Simulation summary

At the GGA-PBEsol level, CN4Ti3V2 [No. 166] (uniaxial [11-20] strain of +1.2%) shows a computed band gap of 0.00 eV.
At the MS2 level, GeHgLi2O4 [No. 20] (uniaxial [010] strain of +3%) shows a computed band gap of 1.69 eV.